{"compound": "ordered Hf₀.₅Ti₀.₅N(110) surface", "space_group": "P4/mmm, #123", "system": "8.7 Å film", "method": "PBEsol", "work function [eV]": 2.17}
{"compound": "TiTaRu₂(110) surface", "space_group": "P4/mmm, #123", "system": "6.5 Å film", "method": "rev-vdW-DF2", "work function [eV]": 4.81}